{"compound": "TiGeO4", "space_group": "C2/m", "method": "DFT (LDA)", "theoretical band gap [eV]": 2.74}
{"compound": "Ga3Al2As4Sb", "space_group": "C2", "method": "hybrid DFT (HSE06)", "theoretical band gap [eV]": 1.34}
{"compound": "Sc4PtNi3", "space_group": "R-3m", "system": "(11-20) face, 4.5 Å film", "method": "DFT (r2SCAN)", "theoretical band gap [eV]": 0.00}
{"compound": "NiAgCu2", "space_group": "R-3m", "system": "(11-20) face, 3.9 Å film", "method": "DFT-PBEsol", "theoretical band gap [eV]": 0.00}
{"compound": "full-Heusler NbNi2Sn", "system": "(110) face, 6.5 Å film", "method": "HSE12s", "theoretical band gap [eV]": 0.00, "expt.": "bulk NbNi2Sn (Heusler, Fm-3m): band gap = 0 eV (a metal, no gap)"}
{"compound": "LaYInGa", "system": "(110) film, about 8 Å thick", "method": "HISS+SOC", "theoretical band gap [eV]": 0.00}
{"compound": "PdPtCu2", "space_group": "P4/mmm", "method": "hybrid DFT (HSE06)", "theoretical band gap [eV]": 0.00}
{"compound": "Zr2N2Se", "space_group": "P63/mmc", "system": "(10-11) surface, 6.1 Å film", "method": "HISS", "theoretical band gap [eV]": 2.07}
{"compound": "Ir4RhAl5", "space_group": "P4/mmm", "system": "(110) face, 6.3 Å film", "method": "hybrid DFT (HSE06)", "theoretical band gap [eV]": 0.00}
{"compound": "CrAg8", "space_group": "I4/mmm", "system": "(001) face, 8.1 Å film", "method": "DFT (LDA)", "theoretical band gap [eV]": 0.00}
{"compound": "Sc2Ni3Si", "space_group": "P6_3/mmc", "system": "(10-10) face, 4.3 Å film", "method": "HSE12", "theoretical band gap [eV]": 0.00}
{"compound": "Al2MnWO8", "space_group": "Cmmm", "method": "hybrid DFT (HSE06)", "theoretical band gap [eV]": 1.97}